Crystal	Case	Method	Remark	Initial-state In 1s binding-energy shift (relative to its element's mean in the defect-free film) [eV]	Initial-state In 1s binding-energy shift (relative to the same atom without the defect) [eV]
amorphous InGaZnO4 of low density (4.75 g/cm³)	In atom (bonded to 4 O; to 5 O without the defect; 2.16 Å from the defect) at an O vacancy (charge 0; the missing O was bonded to 3 In and 1 Ga; nearest metals In at 1.6 Å, In at 2.2 Å, In at 2.5 Å, Ga at 2.6 Å and Zn at 3.4 Å)	r2SCAN	not checked against measurements; a learned potential made the glass; with the core hole its sign may differ	0.07	-0.01